First-principles data

Crystal & Symmetry & System & Theory & Remark & Result \\
\hline
ZrTi$_3$Te$_8$ & - & I at the Te position (ITe) (next to 3 Ti) in a sheet, site fraction 1/24 & mBEEF & doubtful & total magnetization of the cell 0.500 μ_B; largest atomic spin magnetic moment 0.101 μ_B \\
MgCdSe$_2$ & #115 & As at the Se position (AsSe), site fraction 1/16 & rMS-RPBEl & - & total magnetization of the cell 0.999 μ_B; largest atomic spin magnetic moment 0.253 μ_B \\
GaAl$_5$As$_2$Sb$_4$ & #156 & Zn at the Ga position (ZnGa), site fraction 1/4 & hybrid DFT (HSE06) & doubtful: a missing or small moment may come from starting with too little spin, or none & total magnetization of the cell 0.000 μ_B; largest atomic spin magnetic moment 0.000 μ_B \\
Tl$_2$MnSiSe$_4$ & #121 & neutral Si vacancy (VSi), supercell of 32 atoms & DFT (PBEsol) & not the ground state & total magnetization of the cell 16 μ_B; largest atomic spin magnetic moment 4.032 μ_B \\
VSn2TaSe8 & P2/m & Sb substituting for Se (next to 1 Sn and 2 Ta), 1 in 16 & HSE06+D3(BJ) & - & total magnetization of the cell 4.818 μ_B; largest atomic spin magnetic moment 1.925 μ_B \\
β-MgMoO$_4$ & #12 & vanadium at the Mo position (site 2 of 2), site fraction 1/4 & LDA+U+SOC & - & total magnetization of the cell 0.998 μ_B; largest atomic spin magnetic moment 0.330 μ_B; largest orbital moment magnitude on any atom 0.008 μ_B \\
stannite Cu$_2$CdSiTe$_4$ & - & Ga at the Cd position (GaCd), site fraction 1/4 & TPSSh & - & total magnetization of the cell 1 μ_B; largest atomic spin magnetic moment 0.185 μ_B \\
IrCo$_6$Pt & #187 & neutral Pt antisite on the Co site (PtCo) (site 1 of 2), supercell of 24 atoms & HSEsol & doubtful: the cells may be in different spin or electronic states, so their differences needn't come from the stated change & total magnetization of the cell 39.5 μ_B \\
MoIn$_2$SbO$_8$ & #65 & neutral O vacancy (VO) (next to 2 In and 1 Sb), supercell of 24 atoms & DFT (LDA) & not the ground state; doubtful & total magnetization of the cell 0.103 μ_B; largest atomic spin magnetic moment 0.052 μ_B \\
α-MoO$_3$ & - & Pd at the Mo position (PdMo), Pd doping level: 25% & rVV10 & - & total magnetization of the cell 2 μ_B; largest atomic spin magnetic moment 0.749 μ_B \\
cubic La$_2$O$_3$ & - & neutral La vacancy (VLa) (site 2 of 2), supercell of 40 atoms & WC & - & total magnetization of the cell 3 μ_B; largest atomic spin magnetic moment 0.185 μ_B \\
Mn$_3$WO$_6$ & #148 & Ta at the W position (TaW) (site 1 of 2), site fraction 1/4 & LDA+U & not the ground state & total magnetization of the cell 59 μ_B; largest atomic spin magnetic moment 4.433 μ_B \\
Cs4HClBr2 & P2/m & neutral Br vacancy (site 2 of 2), 32-atom cell & DFT (r2SCAN) & - & total magnetization of the cell 1 μ_B; largest atomic spin magnetic moment 0.018 μ_B \\
MgCd$_3$S$_2$Se$_2$ & #160 & neutral Mg vacancy (VMg), supercell of 32 atoms & DFT (PBEsol) & doubtful: the moment doesn't fit the electron count, so bands are partly filled on this k-mesh & total magnetization of the cell 1.236 μ_B; largest atomic spin magnetic moment 0.212 μ_B \\
K$_2$PbSeTe & #2 & Au at the Pb position (AuPb), site fraction 1/6 & r2SCAN+rVV10 & - & total magnetization of the cell 1 μ_B; largest atomic spin magnetic moment 0.164 μ_B \\
Li$_2$Cu$_2$TeO$_6$ & #12 & neutral interstitial Xe atom (Xe$_{\mathrm{i}}$), supercell of 33 atoms & DFT (r2SCAN) & - & total magnetization of the cell 0.000 μ_B; largest atomic spin magnetic moment 0.643 μ_B \\
paraelectric BaAl$_2$O$_4$ & - & Br at the O position (BrO) (5-fold site), Br doping level: 12.5% & PBEsol+D3 & - & total magnetization of the cell 1 μ_B; largest atomic spin magnetic moment 0.444 μ_B \\
AgCd$_2$InS$_4$ & #121 & Pb at the In position (PbIn), site fraction 1/5 & DFT (PBEsol) & doubtful: the moment doesn't fit the electron count, so bands are partly filled on this k-mesh & total magnetization of the cell 0.750 μ_B; largest atomic spin magnetic moment 0.105 μ_B \\
Ba$_3$CaGe$_2$O$_8$ & #164 & Cl at the O position (ClO) (2-fold site), site fraction 1/16 & PBEsol+D3 & - & total magnetization of the cell 1 μ_B; largest atomic spin magnetic moment 0.407 μ_B \\
zinc-blende BP & F-43m & Br substituting for P, 1 in 27 & WC & doubtful & total magnetization of the cell 0.380 μ_B; largest atomic spin magnetic moment 0.048 μ_B \\
V$_2$CdBr$_6$ & - & neutral vanadium antisite on the Br site (next to 3 V) in a sheet, supercell of 27 atoms & DFT (LDA) & not the ground state; doubtful & total magnetization of the cell 12 μ_B; largest atomic spin magnetic moment 2.758 μ_B \\
monoclinic In$_2$Ge$_2$O$_7$ & - & Ag at the Ge position (AgGe), site fraction 1/6 & DFT (r2SCAN) & - & total magnetization of the cell 1 μ_B; largest atomic spin magnetic moment 0.478 μ_B \\
FePtPd$_2$Ni$_{12}$ & #25 & neutral Pt antisite on the Ni site (PtNi) (site 4 of 8), supercell of 32 atoms & DFT (PBEsol) & doubtful & total magnetization of the cell 23.1 μ_B \\
orthorhombic BeSiN$_2$ & - & Pd at the Si position (PdSi), site fraction 1/16 & DFT (PBEsol) & doubtful: the cell isn't fully relaxed & total magnetization of the cell 2 μ_B; largest atomic spin magnetic moment 0.606 μ_B \\
NaNiSO$_4$F & #15 & Ca at the Na position (CaNa), site fraction 1/4 & HLE16 & not the ground state & total magnetization of the cell 7 μ_B; largest atomic spin magnetic moment 1.491 μ_B \\
tetragonal ADA (H$_6$AsNO$_4$) & - & W at the As position (WAs), site fraction 1/4 & TASK & doubtful: a missing or small moment may come from starting with too little spin, or none & total magnetization of the cell 0.019 μ_B \\
InTaO$_4$ & #12 & Hf at the Ta position (HfTa), site fraction 1/6 & r2SCAN+D3(BJ) & - & total magnetization of the cell 1 μ_B; largest atomic spin magnetic moment 0.719 μ_B \\
wurtzite ZnS & P63mc & Cr substituting for Zn, 25% Cr & WC & - & total magnetization of the cell 4 μ_B; largest atomic spin magnetic moment 3.279 μ_B \\
ZnIn$_2$Se$_4$ & #111 & P at the Se position (PSe), site fraction 1/16 & vdW-DF2 & - & total magnetization of the cell 1 μ_B; largest atomic spin magnetic moment 0.735 μ_B \\
half-Heusler TiPtGe & #216 & Y at the Ti position (YTi), site fraction 1/8 & B3PW91 & doubtful & total magnetization of the cell 0.250 μ_B; largest atomic spin magnetic moment 0.028 μ_B \\
orthorhombic MgSiN$_2$ & - & Pd at the Si position (PdSi), site fraction 1/8 & TASK & - & total magnetization of the cell 1.997 μ_B; largest atomic spin magnetic moment 0.822 μ_B \\
CoB$_2$SnO$_6$ & #148 & P at the O position (PO), site fraction 1/18 & r2SCAN+rVV10 & - & total magnetization of the cell 10 μ_B; largest atomic spin magnetic moment 2.687 μ_B \\